{"compound": "clean (10-10) surface of GaN", "system": "surface Ga atom (bonded to 3 N, and to Cl of the adsorbate; 0.2 Å below the adsorbate-free surface's top heavy atom; one of 2 alike) beside reacted SiCl4 (split into Cl3Si (on Ga and N) and Cl (on Ga)), at a coverage of 1.01/nm²", "method": "r2SCAN on r2SCAN+rVV10 geometries", "remark": "other products may be lower", "net Bader charge of the gallium atom in the ground state [e]": 1.57, "final-state Bader charge of Ga, including the core-hole charge [e]": 1.88, "range of initial-state Ga 2p3/2 core-level shifts among like atoms (max − min) [eV]": 0.30}
{"compound": "clean (110) surface of GaAs", "system": "surface Ga atom (bonded to 2 As, and to O of the adsorbate; 0.5 Å below the adsorbate-free surface's top heavy atom) beside reacted H2O2 (split into H2O (on Ga) and O (on As and Ga)), at a coverage of 0.74/nm²", "method": "r2SCAN on r2SCAN+rVV10 geometries", "remark": "other products may be lower", "net Bader charge of the gallium atom in the ground state [e]": 0.99, "final-state Bader charge of Ga, including the core-hole charge [e]": 0.99}